| crystal | space group | case | method | remark | result |
|---|---|---|---|---|---|
| HfO2 | Pca21 | Y on Hf's site next to a vacancy of O, charge +2, spin 1/2, on the O site with 3 Hf at a mean 2.10 Å, about C1 symmetry, nucleus: O with 3 Hf at 2.03 to 2.18 Å, 4.95 Å from the atom with the most spin | PBEsol on HSE06 geometries | the electron may be partly the host's own | isotropic ¹⁷O hyperfine coupling a -3.02 MHz; axial ¹⁷O hyperfine coupling b (A∥ = a + 2b) -6.87 MHz; quadrupole coupling eQVzz/h of ¹⁷O 1.48 MHz; net spin on the atom (in its Voronoi cell) 0.043 electrons |
| theta-alumina | - | oxygen monovacancy paired with gallium substituting for aluminum, charge +1, spin 1/2, on the Al site with 4 O at a mean 1.77 Å and the O site with 3 Al at a mean 1.83 Å, about Cs symmetry, nucleus: O with 3 Al at 1.77 to 1.89 Å, 3.39 Å from the atom with the most spin, mean of 2 alike | r²SCAN on HSE06 geometries | this charge is never the stable one; in a test radical the isotropic part was over 25% off the all-electron value | isotropic ¹⁷O hyperfine coupling a -6.97 MHz; axial ¹⁷O hyperfine coupling b (A∥ = a + 2b) -2.14 MHz |
| magnesium oxide | - | sodium substituting for magnesium paired with nitrogen substituting for oxygen, charge +1, spin 1/2, about Cs symmetry, nucleus: O with 6 Mg at 2.09 to 2.17 Å, 2.7 Å from the atom with the most spin, mean of 2 alike | PBEsol on HSE06 geometries | this charge is never the stable one | isotropic ¹⁷O hyperfine coupling a -2.89 MHz; axial ¹⁷O hyperfine coupling b (A∥ = a + 2b) -6.31 MHz; net spin on the atom (in its Voronoi cell) 0.038 electrons |
| HfZrO4 | Pc | Al on Zr's site next to La on Hf's site, polar orthorhombic phase, Hf and Zr in alternate (001) planes, charge -1, spin 1/2, about C1 symmetry, nucleus: O with 1 Al at 1.88 Å, 1 Hf at 2.11 Å, 1 O at 2.11 Å and 1 La at 2.49 Å, with the most spin | HSE06 | this charge is never the stable one | isotropic ¹⁷O hyperfine coupling a -59.4 MHz; axial ¹⁷O hyperfine coupling b (A∥ = a + 2b) -79.2 MHz; quadrupole coupling eQVzz/h of ¹⁷O -7.69 MHz; field-gradient asymmetry η 0.61; net spin on the atom (in its Voronoi cell) 0.491 electrons; net s spin on the atom (in its PAW sphere) 0.011 electrons |
| monoclinic ZrO2 | P21/c | Ga on Zr's site next to Si on Zr's site, charge 0, spin 1/2, about C1 symmetry, nucleus: O with 4 Zr at 2.15 to 2.36 Å, 2.51 Å from the atom with the most spin | HSE06 | a lower, rearranged state exists | isotropic ¹⁷O hyperfine coupling a -12.9 MHz; axial ¹⁷O hyperfine coupling b (A∥ = a + 2b) -6.37 MHz; quadrupole coupling eQVzz/h of ¹⁷O -0.84 MHz; field-gradient asymmetry η 0.30; net spin on the atom (in its Voronoi cell) 0.035 electrons; net s spin on the atom (in its PAW sphere) 0.002 electrons |
| argutite (germanium dioxide) | - | oxygen monovacancy paired with silicon substituting for germanium, charge +1, spin 1/2, about C2v symmetry, nucleus: O with 1 Si at 1.76 Å and 2 Ge at 1.91 to 1.98 Å, 3.37 Å from the atom with the most spin, mean of 4 alike | DD-PBE0 on HSE06 geometries | this charge is never the stable one | isotropic ¹⁷O hyperfine coupling a -6.72 MHz; axial ¹⁷O hyperfine coupling b (A∥ = a + 2b) -1.41 MHz; quadrupole coupling eQVzz/h of ¹⁷O 6.56 MHz; net spin on the atom (in its Voronoi cell) 0.014 electrons |
| rutile tin dioxide | P4₂/mnm | zinc substituting for tin, charge -1, spin 1/2, about Cs symmetry, nucleus: O with 2 Sn at 2.13 to 2.16 Å and 1 Zn at 2.28 Å, with the most spin | PBEsol on HSE06 geometries | - | isotropic ¹⁷O hyperfine coupling a -18.4 MHz; axial ¹⁷O hyperfine coupling b (A∥ = a + 2b) -71.4 MHz; quadrupole coupling eQVzz/h of ¹⁷O -4.33 MHz; net spin on the atom (in its Voronoi cell) 0.503 electrons |
| monoclinic gallium oxide | - | silver substituting for gallium, charge +1, spin 1/2, on the Ga site with 6 O at a mean 2.00 Å, about C1 symmetry, nucleus: O with 2 Ga at 1.85 to 1.95 Å and 1 Ag at 2.15 Å, with the most spin | r²SCAN on HSE06 geometries | in a test radical the isotropic part was over 25% off the all-electron value | isotropic ¹⁷O hyperfine coupling a -77.3 MHz; axial ¹⁷O hyperfine coupling b (A∥ = a + 2b) -50.9 MHz |